Relaxed structures from a DFT study of Al on Hf's site next to Sn on Hf's site in HfO2 (P21/c)

They can include metastable forms and reference structures, such as a clean host or a free molecule. Learned potentials proposed many of the starting structures, and made any amorphous part.

A periodic cell (AlHf46O96Sn, charge -1), relaxed in HSE06:
144
Lattice="-4.2463 10.3485 -5.2284 4.2463 10.3485 5.2284 11.134 -5.1742 -5.2284" pbc="T T T"
Hf 7.701 7.48 -8.947
O 6.021 6.594 -8.163
O 6.682 9.105 -7.731
O 6.699 4.089 -7.643
O 8.344 6.726 -7.056
O 3.391 6.878 -7.052
O 8.532 1.712 -7.049
Hf 5.156 7.915 -6.769
Hf -0.028 7.959 -6.761
Hf 5.177 2.867 -6.75
Hf 7.339 0.233 -6.305
Hf 2.22 5.392 -6.316
Hf 2.232 10.546 -6.309
Hf 7.364 10.533 -6.323
Al 7.466 5.287 -6.13
O 9.045 -0.877 -6.021
O 3.919 4.277 -6.013
O 9.02 4.284 -5.996
O -1.207 9.448 -6.028
O 3.929 9.442 -6.009
O 9.084 9.394 -5.998
O 10.909 -3.866 -5.41
O 5.859 6.414 -5.44
O 10.882 6.58 -5.376
O 5.795 11.651 -5.35
O 5.77 1.345 -5.339
O 10.903 1.351 -5.343
O 0.65 6.499 -5.344
O 0.65 11.677 -5.343
O 10.889 11.694 -5.343
O 6.305 3.854 -5.103
O 1.111 9.009 -5.109
O 6.249 8.983 -5.119
O 8.092 6.016 -4.461
O 2.988 6.074 -4.45
O -2.163 11.231 -4.472
O 8.111 11.214 -4.453
O 8.098 0.908 -4.442
O 2.965 11.23 -4.428
Hf 4.717 4.971 -4.177
Hf -0.465 10.125 -4.157
Hf 4.682 10.118 -4.152
Hf 9.791 -0.22 -4.131
Hf 9.785 4.952 -4.135
Hf 9.83 10.12 -4.125
Hf 9.802 15.338 -4.117
Hf 6.931 7.508 -3.755
Hf 6.904 2.378 -3.698
Hf 12.022 2.373 -3.699
Hf 1.778 7.543 -3.697
Hf 12.027 7.578 -3.703
Hf 1.762 12.717 -3.692
Hf 6.937 12.706 -3.697
Hf 12.033 12.75 -3.694
O 8.559 -1.647 -3.393
O 3.502 3.482 -3.411
O 8.621 3.469 -3.379
O 3.48 8.65 -3.396
O 8.622 8.629 -3.407
O -1.635 8.653 -3.399
O -1.71 13.782 -3.398
O 3.462 13.833 -3.398
O 8.645 13.817 -3.404
O 5.34 6.444 -2.768
O 5.336 1.257 -2.729
O 10.462 1.258 -2.729
O 0.208 6.433 -2.729
O 10.464 6.433 -2.743
O 0.162 11.585 -2.728
O 5.343 11.615 -2.744
O 10.476 11.642 -2.726
O 5.321 16.776 -2.733
O 5.782 -1.259 -2.491
O 0.688 3.922 -2.5
O 5.808 3.922 -2.486
O 10.938 3.907 -2.488
O 0.683 9.094 -2.493
O 5.809 9.098 -2.505
O 10.914 9.102 -2.459
O 5.805 14.265 -2.502
O 0.596 14.196 -2.444
O 2.535 1.696 -1.845
O 7.657 1.692 -1.814
O 12.786 1.681 -1.829
O 2.533 6.867 -1.82
O 7.651 6.858 -1.842
O 12.775 6.89 -1.818
O 2.522 12.042 -1.832
O 7.679 12.055 -1.829
O 2.51 17.206 -1.829
Sn -1.059 12.996 -1.602
Hf -0.892 2.812 -1.534
Hf 4.234 2.804 -1.531
Hf 9.37 2.787 -1.514
Hf -0.916 8.01 -1.512
Hf 4.247 7.98 -1.533
Hf 9.349 7.974 -1.522
Hf 4.233 13.157 -1.533
Hf 1.339 0.213 -1.111
Hf 1.329 5.394 -1.085
Hf 6.464 5.391 -1.087
Hf 11.591 5.394 -1.093
Hf 1.333 10.57 -1.09
Hf 6.473 10.578 -1.106
Hf 1.293 15.702 -1.072
O 3.03 4.271 -0.774
O 8.166 4.275 -0.781
O 13.294 4.289 -0.797
O 3.04 9.465 -0.796
O 8.165 9.459 -0.79
O 3.038 14.636 -0.789
O 4.888 6.495 -0.125
O 9.999 6.5 -0.127
O 4.89 11.682 -0.134
O 0.212 3.836 0.11
O 5.353 3.846 0.145
O 10.49 3.828 0.121
O 0.231 9.048 0.122
O 5.357 9.016 0.115
O 10.479 9.025 0.129
O 5.361 14.198 0.112
O 0.235 19.375 0.129
O 0.312 14.281 0.232
O 2.072 6.044 0.8
O 12.294 6.044 0.783
O 7.216 6.062 0.782
O 2.058 11.233 0.789
O 7.208 11.236 0.782
O 2.093 16.449 0.787
Hf 3.761 4.924 1.114
Hf 8.926 4.953 1.085
Hf 3.789 10.132 1.078
Hf 8.915 10.135 1.092
Hf 3.787 15.324 1.083
Hf 6.012 7.528 1.528
Hf 11.148 7.554 1.532
Hf 6.033 12.732 1.514
O 2.603 8.641 1.817
O 7.717 8.644 1.819
O 2.618 13.828 1.827
O 4.446 6.397 2.494
O 4.459 11.608 2.467
O 4.912 9.08 2.728
Hf 3.345 7.982 3.713

A periodic cell (AlHf46O96Sn, charge -3), relaxed in HSE06:
144
Lattice="-4.2463 10.3485 -5.2284 4.2463 10.3485 5.2284 11.134 -5.1742 -5.2284" pbc="T T T"
Hf 7.697 7.461 -8.942
O 5.876 6.647 -8.254
O 6.677 4.093 -7.658
O 6.656 9.131 -7.733
O 8.521 1.699 -7.057
O 8.059 6.652 -7.1
O 3.363 6.897 -7.033
Hf 5.164 2.87 -6.763
Hf -0.043 7.948 -6.759
Hf 5.16 7.913 -6.777
Sn 9.901 7.801 -6.718
Hf 7.324 0.227 -6.314
Hf 2.213 5.399 -6.303
Hf 2.234 10.546 -6.307
Hf 7.316 10.585 -6.304
Al 7.446 5.221 -6.125
O 9.012 -0.903 -6.015
O 3.923 4.296 -6.017
O 9.036 4.278 -5.996
O -1.201 9.439 -6.035
O 3.931 9.437 -6.007
O 9.022 9.636 -5.994
O 10.924 -3.874 -5.415
O 5.793 6.433 -5.399
O 0.652 11.666 -5.379
O 10.882 1.295 -5.347
O 5.76 1.354 -5.349
O 0.645 6.504 -5.336
O 5.746 11.685 -5.334
O 10.887 11.711 -5.338
O 6.319 3.866 -5.132
O 11.071 6.302 -5.12
O 1.122 9.002 -5.099
O 6.251 8.994 -5.117
O 8.088 0.907 -4.456
O 8.09 6.006 -4.467
O -2.14 11.223 -4.46
O 2.971 6.054 -4.427
O 2.984 11.227 -4.448
O 8.053 11.255 -4.382
Hf 4.713 4.98 -4.18
Hf 4.674 10.118 -4.151
Hf 9.781 -0.225 -4.134
Hf 9.823 4.954 -4.132
Hf -0.433 10.111 -4.143
Hf 9.802 10.149 -4.144
Hf 9.777 15.348 -4.128
Hf 6.926 7.503 -3.762
Hf 6.907 2.378 -3.713
Hf 12.03 2.359 -3.701
Hf 1.768 7.537 -3.677
Hf 12.031 7.544 -3.702
Hf 1.761 12.721 -3.687
Hf 6.901 12.735 -3.68
Hf 12.039 12.749 -3.706
O -1.76 13.82 -3.472
O 8.508 -1.609 -3.377
O 8.614 3.445 -3.389
O 3.513 3.463 -3.433
O -1.631 8.65 -3.39
O 3.478 8.641 -3.393
O 8.621 8.619 -3.437
O 3.53 13.789 -3.425
O 8.619 13.835 -3.399
O 5.332 6.437 -2.755
O 0.375 11.441 -2.801
O 5.342 1.253 -2.748
O 10.437 1.28 -2.739
O 0.207 6.4 -2.72
O 10.424 6.452 -2.672
O 5.342 11.606 -2.729
O 10.461 11.658 -2.734
O 5.303 16.775 -2.72
O 0.808 14.344 -2.631
O 5.758 -1.26 -2.48
O 0.702 3.903 -2.493
O 5.818 3.927 -2.527
O 10.924 3.931 -2.494
O 0.69 9.009 -2.459
O 5.807 9.094 -2.507
O 5.814 14.284 -2.485
O 10.893 9.107 -2.447
O 2.547 1.694 -1.839
O 7.645 1.695 -1.822
O 12.729 1.768 -1.794
O 2.538 6.855 -1.814
O 7.629 6.878 -1.839
O 12.778 6.872 -1.826
O 2.56 12.057 -1.818
O 7.656 12.09 -1.796
O 2.495 17.196 -1.834
Hf -0.891 2.81 -1.534
Hf 4.25 2.799 -1.546
Hf 9.353 2.8 -1.528
Hf -0.907 7.983 -1.498
Hf 4.252 7.97 -1.53
Hf 9.344 7.974 -1.526
Hf 4.235 13.157 -1.524
Hf 1.354 0.213 -1.102
Hf 1.332 5.376 -1.076
Hf 6.451 5.384 -1.094
Hf 11.561 5.404 -1.083
Hf 1.365 10.565 -1.079
Hf 6.475 10.578 -1.108
Hf 1.269 15.673 -1.095
O 3.046 4.277 -0.803
O 8.167 4.297 -0.801
O 13.285 4.318 -0.796
O 3.064 9.446 -0.786
O 8.173 9.482 -0.805
O 3.046 14.647 -0.795
O 4.886 6.489 -0.119
O 9.965 6.52 -0.103
O 4.929 11.686 -0.131
O 0.179 3.829 0.095
O 5.362 3.818 0.057
O 10.479 3.847 0.117
O 0.239 8.943 0.117
O 5.383 9.004 0.11
O 10.467 9.029 0.138
O 5.36 14.202 0.123
O 0.232 19.381 0.128
O 0.343 14.312 0.283
O 7.197 6.043 0.786
O 12.244 6.04 0.785
O 2.076 6.055 0.799
O 7.205 11.217 0.799
O 2.24 11.324 0.769
O 2.108 16.469 0.778
Hf 3.775 4.891 1.115
Hf 8.914 4.959 1.089
Hf 3.818 10.135 1.084
Hf 8.907 10.129 1.095
Hf 3.773 15.32 1.083
Hf 5.992 7.513 1.535
Hf 11.131 7.562 1.546
Hf 6.036 12.73 1.519
O 7.715 8.623 1.807
O 2.598 8.667 1.821
O 2.623 13.84 1.844
O 4.384 6.446 2.503
O 4.485 11.605 2.483
O 4.927 9.083 2.735
Hf 3.336 7.992 3.714

A periodic cell (AlHf46O96Sn, charge -1), relaxed in DD-r2SCAN (22% exact exchange):
144
Lattice="-4.2408 10.328 -5.2028 4.2408 10.328 5.2028 11.0645 -5.164 -5.2028" pbc="T T T"
Hf 7.637 7.468 -8.897
O 5.965 6.576 -8.11
O 6.632 9.088 -7.695
O 6.653 4.077 -7.614
O 8.455 1.729 -6.996
O 8.278 6.725 -7.002
O 3.34 6.885 -6.999
Hf 5.133 2.859 -6.716
Hf -0.046 7.942 -6.725
Hf 5.111 7.899 -6.731
Hf 7.283 0.23 -6.272
Hf 2.189 5.38 -6.283
Hf 2.2 10.525 -6.277
Hf 7.307 10.51 -6.289
Al 7.413 5.275 -6.094
O 8.997 -0.855 -6.007
O 3.894 4.287 -5.998
O 8.969 4.292 -5.977
O 3.904 9.444 -5.993
O 9.031 9.388 -5.983
O -1.205 9.45 -6.012
O 10.833 -3.856 -5.375
O 5.808 6.406 -5.404
O 5.719 1.348 -5.305
O 10.827 1.35 -5.309
O 0.624 6.49 -5.31
O 10.805 6.567 -5.341
O 5.745 11.632 -5.316
O 0.624 11.658 -5.308
O 10.812 11.672 -5.309
O 6.27 3.85 -5.086
O 1.096 8.992 -5.086
O 6.208 8.966 -5.095
O 8.033 0.89 -4.403
O 2.948 6.046 -4.41
O 8.026 5.989 -4.419
O -2.177 11.195 -4.435
O 2.923 11.191 -4.386
O 8.045 11.175 -4.413
Hf 4.684 4.967 -4.156
Hf 9.734 -0.215 -4.108
Hf 9.729 4.947 -4.112
Hf -0.474 10.111 -4.133
Hf 4.648 10.104 -4.128
Hf 9.77 10.103 -4.103
Hf 9.745 15.311 -4.096
Hf 6.859 2.38 -3.679
Hf 11.951 2.372 -3.679
Hf 1.756 7.532 -3.676
Hf 6.883 7.499 -3.733
Hf 11.955 7.566 -3.682
Hf 1.74 12.697 -3.67
Hf 6.891 12.686 -3.677
Hf 11.958 12.732 -3.672
O 8.519 -1.658 -3.39
O 8.583 3.445 -3.377
O 3.488 3.459 -3.409
O -1.625 8.621 -3.396
O 3.466 8.616 -3.393
O 8.582 8.595 -3.403
O -1.7 13.74 -3.388
O 3.448 13.789 -3.395
O 8.607 13.773 -3.403
O 5.296 1.255 -2.708
O 10.397 1.254 -2.707
O 0.191 6.421 -2.708
O 5.299 6.43 -2.746
O 10.398 6.419 -2.72
O 0.145 11.564 -2.705
O 5.302 11.591 -2.722
O 10.41 11.614 -2.706
O 5.281 16.742 -2.711
O 5.752 -1.253 -2.481
O 0.683 3.918 -2.491
O 5.778 3.918 -2.478
O 10.884 3.902 -2.479
O 0.679 9.08 -2.483
O 5.78 9.082 -2.497
O 10.861 9.086 -2.452
O 5.776 14.239 -2.492
O 0.59 14.171 -2.434
O 2.504 1.712 -1.819
O 7.601 1.709 -1.787
O 12.706 1.695 -1.801
O 2.502 6.872 -1.792
O 7.594 6.865 -1.813
O 12.694 6.895 -1.79
O 2.491 12.038 -1.803
O 7.624 12.051 -1.802
O 2.479 17.193 -1.801
Sn -1.055 12.972 -1.588
Hf -0.891 2.804 -1.524
Hf 4.21 2.797 -1.521
Hf 9.321 2.781 -1.504
Hf -0.915 7.992 -1.503
Hf 4.223 7.962 -1.523
Hf 9.3 7.956 -1.512
Hf 4.209 13.129 -1.522
Hf 1.327 0.211 -1.105
Hf 1.316 5.38 -1.077
Hf 6.427 5.378 -1.079
Hf 11.529 5.381 -1.085
Hf 1.321 10.548 -1.081
Hf 6.437 10.555 -1.098
Hf 1.282 15.671 -1.065
O 3.025 4.28 -0.782
O 8.137 4.287 -0.792
O 13.24 4.299 -0.808
O 3.036 9.466 -0.806
O 8.137 9.461 -0.8
O 3.032 14.628 -0.799
O 4.855 6.484 -0.116
O 9.944 6.491 -0.117
O 4.86 11.662 -0.126
O 0.217 3.826 0.108
O 5.333 3.839 0.141
O 10.446 3.821 0.118
O 0.236 9.027 0.118
O 5.339 8.998 0.11
O 10.434 9.007 0.125
O 5.34 14.17 0.109
O 0.241 19.335 0.122
O 0.311 14.244 0.22
O 2.05 6.015 0.816
O 7.169 6.033 0.797
O 12.225 6.015 0.799
O 2.038 11.194 0.804
O 7.161 11.197 0.797
O 2.07 16.4 0.803
Hf 3.747 4.918 1.112
Hf 8.887 4.948 1.082
Hf 3.775 10.117 1.075
Hf 8.877 10.12 1.09
Hf 3.771 15.299 1.081
Hf 5.985 7.518 1.522
Hf 11.096 7.543 1.527
Hf 6.006 12.712 1.508
O 2.609 8.606 1.793
O 7.698 8.61 1.796
O 2.621 13.782 1.803
O 4.425 6.385 2.49
O 4.438 11.585 2.463
O 4.903 9.066 2.711
Hf 3.342 7.963 3.697

A periodic cell (AlHf46O96Sn, charge -3), relaxed in DD-r2SCAN (22% exact exchange):
144
Lattice="-4.2408 10.328 -5.2028 4.2408 10.328 5.2028 11.0645 -5.164 -5.2028" pbc="T T T"
Hf 7.63 7.45 -8.903
O 5.821 6.627 -8.208
O 6.612 9.113 -7.703
O 6.635 4.086 -7.629
O 8.447 1.718 -7.005
O 7.982 6.659 -7.049
O 3.318 6.903 -6.983
Hf 5.123 2.861 -6.73
Sn 9.812 7.788 -6.682
Hf -0.056 7.932 -6.725
Hf 5.119 7.898 -6.741
Hf 7.272 0.224 -6.284
Hf 2.186 5.387 -6.274
Hf 2.207 10.525 -6.277
Hf 7.264 10.562 -6.277
Al 7.397 5.208 -6.097
O 8.969 -0.88 -6.004
O 3.902 4.306 -6.005
O 8.99 4.291 -5.984
O -1.195 9.441 -6.023
O 3.912 9.439 -5.995
O 8.985 9.645 -5.994
O 10.851 -3.863 -5.386
O 5.742 6.426 -5.366
O 10.811 1.297 -5.316
O 5.712 1.355 -5.318
O 0.625 6.496 -5.305
O 0.63 11.647 -5.347
O 5.701 11.666 -5.305
O 10.817 11.695 -5.304
O 6.285 3.86 -5.115
O 11.008 6.287 -5.088
O 1.112 8.985 -5.079
O 6.217 8.977 -5.1
O 8.025 0.889 -4.419
O 2.934 6.023 -4.389
O 8.026 5.978 -4.431
O -2.152 11.189 -4.425
O 2.948 11.19 -4.411
O 7.988 11.207 -4.344
Hf 4.682 4.974 -4.16
Hf 9.727 -0.219 -4.114
Hf 9.766 4.949 -4.112
Hf -0.438 10.097 -4.122
Hf 4.645 10.103 -4.13
Hf 9.749 10.132 -4.125
Hf 9.721 15.32 -4.112
Hf 6.865 2.379 -3.696
Hf 11.962 2.36 -3.683
Hf 1.752 7.526 -3.66
Hf 6.882 7.493 -3.744
Hf 11.963 7.534 -3.686
Hf 1.742 12.7 -3.666
Hf 6.859 12.712 -3.665
Hf 11.969 12.732 -3.685
O -1.744 13.771 -3.456
O 8.471 -1.62 -3.377
O 3.503 3.439 -3.433
O 8.58 3.419 -3.39
O -1.618 8.62 -3.389
O 3.469 8.606 -3.394
O 8.585 8.585 -3.441
O 3.517 13.747 -3.424
O 8.587 13.786 -3.403
O 0.361 11.42 -2.782
O 5.306 1.25 -2.729
O 10.376 1.275 -2.72
O 0.195 6.39 -2.701
O 5.295 6.421 -2.735
O 10.361 6.437 -2.655
O 5.306 11.582 -2.712
O 10.4 11.63 -2.716
O 5.268 16.74 -2.702
O 0.803 14.319 -2.617
O 5.733 -1.255 -2.473
O 0.701 3.901 -2.487
O 5.792 3.922 -2.519
O 10.873 3.927 -2.488
O 0.69 8.995 -2.453
O 5.783 9.077 -2.502
O 5.789 14.257 -2.48
O 10.842 9.089 -2.44
O 2.522 1.71 -1.816
O 7.593 1.713 -1.797
O 12.649 1.789 -1.766
O 2.513 6.858 -1.789
O 7.576 6.885 -1.815
O 12.7 6.879 -1.802
O 2.534 12.051 -1.794
O 7.605 12.085 -1.773
O 2.471 17.183 -1.81
Hf -0.886 2.803 -1.53
Hf 4.23 2.791 -1.537
Hf 9.308 2.793 -1.521
Hf -0.901 7.967 -1.491
Hf 4.233 7.951 -1.522
Hf 9.299 7.956 -1.519
Hf 4.215 13.13 -1.517
Hf 1.346 0.211 -1.099
Hf 1.325 5.363 -1.07
Hf 6.418 5.372 -1.089
Hf 11.503 5.391 -1.079
Hf 1.356 10.543 -1.074
Hf 6.443 10.555 -1.105
Hf 1.262 15.643 -1.088
O 3.041 4.283 -0.808
O 8.142 4.309 -0.815
O 13.234 4.331 -0.811
O 3.066 9.445 -0.8
O 8.15 9.485 -0.82
O 3.045 14.639 -0.807
O 4.857 6.477 -0.112
O 9.915 6.511 -0.098
O 4.904 11.666 -0.127
O 0.189 3.82 0.091
O 5.346 3.811 0.056
O 10.438 3.838 0.11
O 0.25 8.925 0.11
O 5.372 8.984 0.101
O 10.427 9.011 0.132
O 5.344 14.174 0.117
O 0.241 19.344 0.119
O 0.355 14.287 0.278
O 2.057 6.024 0.815
O 7.156 6.015 0.796
O 12.177 6.009 0.797
O 7.163 11.177 0.811
O 2.23 11.288 0.782
O 2.095 16.426 0.791
Hf 3.765 4.885 1.114
Hf 8.879 4.953 1.084
Hf 3.811 10.118 1.077
Hf 8.873 10.114 1.09
Hf 3.763 15.295 1.078
Hf 5.971 7.503 1.527
Hf 11.083 7.551 1.538
Hf 6.014 12.71 1.509
O 2.608 8.631 1.795
O 7.7 8.589 1.781
O 2.631 13.798 1.818
O 4.368 6.433 2.496
O 4.469 11.583 2.474
O 4.922 9.069 2.715
Hf 3.336 7.974 3.696
